HISS gives the FeCoNi₃(110) surface in I4mm, tetragonal (3.5 Å thick film) (remark: doubtful: the cells may be in different spin or electronic states, so their differences needn't come from the stated change) an electronic density of states near the Fermi level (within about 0.2 eV) of 0.122 states/eV per atom, a spin polarization near the Fermi level of 76.61 % and a maximum spin magnetic moment on a single atom of 3.402 μ_B.
HSE06 predicts that a neutral vacancy on the Se sublattice (site 2 of 4) in MgZn₂Se₂Te in P3m1, trigonal (supercell size: 48 atoms) has a calculated largest E_g near the Fermi energy of 1.522 eV and a calculated HOMO-LUMO gap of 1.522 eV.
rVV10 predicts that a neutral Mo interstitial in Mo6MnTe6 in C2/m (26-atom cell, from the pure elements) (remark: not the ground state; doubtful) has a formation energy of 2.22 eV.
HSE06 predicts that a Se atom occupying a Te lattice site (8-fold site) in SrTe₂ in Pnma, orthorhombic (Se doping level: 12.5%) has a unit cell dimension a of 8.029 Å, a b-axis length of 4.366 Å, a lattice parameter c of 11.15 Å, a ⟨d⟩ from the doped site to its 8 NNs of 3.301 Å and an atomic volume change ΔΩ/Ω_0 of -1.976 %.
vdW-DF3-opt2 predicts that a neutral vacancy on the Te sublattice (4-fold site) in ScAgTe₂ in R3m, rhombohedral (vs. pure elements, 28 atoms/cell) (remark: doubtful: it includes the strain energy of another functional's geometry) has a formation energy of 2.21 eV.
HSE06 gives Sn substituting for As (12-fold site) in Ca2Mg5As3N2 in I4/mmm (1 in 12) an electronic density of states near the Fermi level (within about 0.4 eV) of 0.184 states/eV per atom.
EV93 gives MnFeGe in P6̄2m, hexagonal an electronic density of states near the Fermi level (within about 0.4 eV) of 0.720 states/eV per atom, a spin polarization near the Fermi level of -31.36 % and a maximum spin magnetic moment on a single atom of 3.051 μ_B.
HSE06 gives Cu substituting for Pd in SrPd4In in F-43m (1 in 16) an electronic density of states near the Fermi level (within about 0.4 eV) of 0.264 states/eV per atom.
LDA predicts that Ti7CN6 in C2/m has an electronic density of states near the Fermi level (within about 0.4 eV) of 0.396 states/eV per atom.
r²SCAN gives a neutral vacancy on the Ge sublattice (site 2 of 7) in Sn₄Si₄CGe₇ in Pm, monoclinic (supercell size: 32 atoms) an electronic density of states near the Fermi level (within about 0.4 eV) of 0.203 states/eV per atom.
HISS predicts that the Mg₅Pt₃(101) surface in I4/mcm, tetragonal (7.0 Å thick film) has a work function Φ of 3.62 eV.
r²SCAN predicts that Cd₄HgSeTe₄ in Cm, monoclinic has a unit cell dimension a of 7.939 Å, a b-axis length of 4.583 Å and a lattice parameter c of 18.85 Å.